Q: What does r2SCAN+rVV10 + harmonic transition-state theory on rescaled r2SCAN geometries and vibrations give for Clᵢ diffusion in TaSi₂ in P6₂22, No. 180 (in the fastest direction, within the (001) plane, under 1 bar of Cl2, as if the solution stayed dilute and no compound formed) (remark: not checked against measurements; one saddle of the network is mostly a move of host atoms, with an assumed prefactor)?
A: The base-10 logarithm of the permeability in atoms per meter per second at 100 °C is -82.3, the base-10 logarithm of the permeability in atoms per meter per second at 400 °C is -37.8 and the base-10 logarithm of the permeability in atoms per meter per second at 800 °C is -17.2.

Task: estimate the PBEsol + harmonic transition-state theory on rescaled r2SCAN geometries and vibrations result for Sᵢ diffusion in CoSi in P2₁3, No. 198 (under 1 bar each of H2S and H2, as if the solution stayed dilute and no compound formed) (remark: not checked against measurements; the small cell strains the interstitial, raising its energy; the small cell strains the saddle, raising its energy).
Answer: base-10 logarithm of the permeability in atoms per meter per second at 100 °C -76.7, base-10 logarithm of the permeability in atoms per meter per second at 400 °C -34.2 and base-10 logarithm of the permeability in atoms per meter per second at 800 °C -14.4